We ran harmonic transition-state theory on r²SCAN+rVV10//rev-vdW-DF2 on the reaction Ru(Me-amd)2(CO)2* → Ru(Me-amd)2(CO)* + CO* on Al-terminated RuAl(100) precovered with 22.3 Ru per nm² (1.61 nm² cell, Me-amd: N,N'-dimethylacetamidinate) (remark: the same calculation in rev-vdW-DF2 missed its lab check on clean surfaces' barriers; may include the slab's own magnetism; the program warned about an electronic state; the search may have missed a lower arrangement of the layer; may be too fast, as any rise to the separated fragments isn't counted) and found that its log10 of the reactive sticking coefficient at 300 °C is 0.0. We ran harmonic transition-state theory on rev-vdW-DF2 on the reaction SiH(CH3)3* → Si(CH3)3* + H* on Ru(0001) precovered with 2.5 acac per nm² (1.59 nm² cell, acac: acetylacetonate) (remark: this method missed its lab check on clean surfaces' barriers; the barrier may be far too high, as the top wasn't joined to the reactant; any barrier to entering the layer is left out; no saddle, as the path falls straight to the products; may be too fast, as any rise to the separated fragments isn't counted) and found that its log₁₀ of the reaction probability per gas-surface collision at 300 °C, without blocking by the layer is -4.5. When the surface reaction HI(ads) → H(ads) + I(ads) on tetragonal WSi2(112) (Si-terminated, F precoverage 14.5 nm⁻²) (1.24 nm² cell) is calculated with harmonic transition-state theory on optB88-vdW//rev-vdW-DF2 (remark: the same calculation in rev-vdW-DF2 missed its lab check on clean surfaces' barriers; the layer has a lower arrangement that the search missed; the surface itself rearranges; counts from the reactant's rearranged layer; the top may be too high, as its layer is in a higher form than the reactant's; may include a further rebuilding of the surface), the log₁₀ of the reaction probability per gas-surface collision at 300 °C, without blocking by the layer is -5.5. When the reaction TiCpCl3* → TiCl3* + (Cp)* on Al-terminated Al3Ti(110) precovered with 17.1 H per nm² (1.4 nm² cell) is calculated with harmonic transition-state theory on optB88-vdW//rev-vdW-DF2 (remark: the same calculation in rev-vdW-DF2 missed its lab check on clean surfaces' barriers; the layer rearranges into a higher form than its reference, and a lower one may exist; the search may have missed a lower arrangement of the layer; the path may rise further; any barrier to entering the layer is left out; only an estimate, as no saddle converged; may be too fast, as any rise to the separated fragments isn't counted), the log₁₀ of the reaction probability per gas-surface collision at 300 °C, without blocking by the layer is -6.1. When the reaction Ir(MeCp)(cod)* → Ir(MeCp)* + cod* on Ir(211) precovered with 5.5 H per nm² (1.82 nm² cell, cod: 1,5-cyclooctadiene) is calculated with harmonic transition-state theory on optB88-vdW//rev-vdW-DF2 (remark: the same calculation in rev-vdW-DF2 missed its lab check on clean surfaces' barriers; the barrier may be far too high, as the path may not begin at the reactant's lowest pose; a lower path may have been missed; any barrier to entering the layer is left out; may be too fast, as any rise to the separated fragments isn't counted), the log₁₀ of the reaction probability per gas-surface collision at 300 °C, without blocking by the layer is 0.0. When HI decomposition (HI* → H* + I*) over F-modified Mo(110) with 10.7 F adatoms per nm² (1.12 nm² cell) is calculated with harmonic transition-state theory on r²SCAN+rVV10//rev-vdW-DF2 (remark: the same calculation in rev-vdW-DF2 missed its lab check on clean surfaces' barriers; the layer has a lower arrangement that the search missed; the layer rearranges into a higher form than its reference, and a lower one may exist; any barrier to entering the layer is left out; the saddle is mainly another motion than the bond's breaking), the log₁₀ of the reaction probability per gas-surface collision at 300 °C, without blocking by the layer is 0.0. We ran harmonic transition-state theory on optB88-vdW//rev-vdW-DF2 on the reaction Ni(dmap)2* → Ni(dmap)* + dmap* on Al/Ni-terminated NiAl(110) precovered with 1.2 dmap per nm² (1.64 nm² cell, dmap: 1-dimethylamino-2-propoxide) (remark: the same calculation in rev-vdW-DF2 missed its lab check on clean surfaces' barriers; the layer has a lower arrangement that the search missed; the search may have missed a lower arrangement of the layer; any barrier to entering the layer is left out; may be too fast, as any rise to the separated fragments isn't counted; DFT didn't follow the whole path) and found that its log₁₀ of the reaction probability per gas-surface collision at 300 °C, without blocking by the layer is 0.0. When the dissociation of adsorbed HCHO into adsorbed HCO and H on Rh(111) at an EtCp precoverage of 1.9 nm⁻² (1.57 nm² cell) is calculated with harmonic transition-state theory on optB88-vdW//rev-vdW-DF2 (remark: the same calculation in rev-vdW-DF2 missed its lab check on clean surfaces' barriers; any barrier to entering the layer is left out), the log₁₀ of the reaction probability per gas-surface collision at 300 °C, without blocking by the layer is 0.0. When Si3H8* ⟶ SiH3SiHSiH3* + H* on a 8.9 nm⁻² Cl-precovered, Si-terminated IrSi(011) surface (b < a < c) (1.57 nm² cell) is calculated with harmonic transition-state theory on optB88-vdW//rev-vdW-DF2 (remark: the same calculation in rev-vdW-DF2 missed its lab check on clean surfaces' barriers; any barrier to entering the layer is left out), the log₁₀ of the reaction probability per gas-surface collision at 300 °C, without blocking by the layer is -8.4. When the reaction Cu(P(CH3)3)(Cp)* → Cu(Cp)* + P(CH3)3* on Al-terminated θ-CuAl2(001) precovered with 21.9 Cu per nm² (1.83 nm² cell) is calculated with harmonic transition-state theory on r²SCAN+rVV10//rev-vdW-DF2 (remark: the same calculation in rev-vdW-DF2 missed its lab check on clean surfaces' barriers; the layer has a lower arrangement that the search missed; the layer is metastable; may be too fast, as any rise to the separated fragments isn't counted), the log10 of the reactive sticking coefficient at 300 °C is 0.0. We ran harmonic transition-state theory on r²SCAN+rVV10//rev-vdW-DF2 on the reaction SiH3N(CH3)2* → N(CH3)2* + SiH3* on Si-terminated MnP-type RhSi(011) (axes b < a < c) precovered with 10.1 F per nm² (1.58 nm² cell) (remark: the same calculation in rev-vdW-DF2 missed its lab check on clean surfaces' barriers; the layer has a lower arrangement that the search missed; the barrier may be far too high, as the path may not begin at the reactant's lowest pose; the surface itself rearranges; counts from the reactant's rearranged layer; the top may be too high, as its layer is in a higher form than the reactant's; may include a further rebuilding of the surface; any barrier to entering the layer is left out; only an estimate, as no saddle converged; may be too fast, as any rise to the separated fragments isn't counted; further bonds break past the saddle) and found that its log₁₀ of the reaction probability per gas-surface collision at 300 °C, without blocking by the layer is -0.1. When Cl loss from SiCl4* to give SiCl3* and Cl* on the Si-terminated (112) facet of tetragonal-phase MoSi2 already carrying 5.6 I adatoms per nm² (1.24 nm² cell) is calculated with harmonic transition-state theory on rev-vdW-DF2 (remark: this method missed its lab check on clean surfaces' barriers; the barrier may be too high, as the path starts above the reactants' lowest state; the surface itself rearranges; the layer rearranges into a higher form than its reference, and a lower one may exist; the search may have missed a lower arrangement of the layer; may be too fast, as any rise to the separated fragments isn't counted), the log₁₀ of the reaction probability per gas-surface collision at 300 °C, without blocking by the layer is -20.1. When the reaction Ni(EtCp)2* → Ni(cyclo[C(CHCH3)CHCHCHCH])(EtCp)* + H* on Ni/Si-terminated NiSi(111) precovered with 7.8 Ni per nm² (1.54 nm² cell) is calculated with harmonic transition-state theory on RPBE//rev-vdW-DF2 (remark: may be too fast, as any rise to the separated fragments isn't counted), the log10 of the reactive sticking coefficient at 300 °C is -9.9. We ran harmonic transition-state theory on optB88-vdW//rev-vdW-DF2 on SiHCl3(ads) → SiCl3(ads) + H(ads) on Mo3Si(110) (Si termination, C precoverage 8.9 nm⁻²) (1.35 nm² cell) (remark: the same calculation in rev-vdW-DF2 missed its lab check on clean surfaces' barriers; the surface itself rearranges; may include a further rebuilding of the surface; any barrier to entering the layer is left out) and found that its log₁₀ of the reaction probability per gas-surface collision at 300 °C, without blocking by the layer is -3.9. We ran harmonic transition-state theory on rev-vdW-DF2 on SiH4* dissociating to SiH3* + H* on Co/Si-terminated CoSi(100) at 3.2 Me-amd/nm² (1.56 nm² cell, Me-amd: N,N'-dimethylacetamidinate) (remark: this method missed its lab check on clean surfaces' barriers; the layer has a lower arrangement that the search missed) and found that its log₁₀ of the reaction probability per gas-surface collision at 300 °C, without blocking by the layer is 0.0. We ran harmonic transition-state theory on rev-vdW-DF2 on the reaction AlH3(N(CH3)3)* → AlH2(N(CH3)3)* + H* on Al-terminated γ-TiAl(110) precovered with 8.8 Cl per nm² (1.37 nm² cell) (remark: this method missed its lab check on clean surfaces' barriers; the layer has a lower arrangement that the search missed; the surface itself rearranges; counts from the reactant's rearranged layer; the search may have missed a lower arrangement of the layer; may include a further rebuilding of the surface; the layer is metastable; no saddle, as the path falls straight to the products; may be too fast, as any rise to the separated fragments isn't counted) and found that its log₁₀ of the reaction probability per gas-surface collision at 300 °C, without blocking by the layer is 0.0.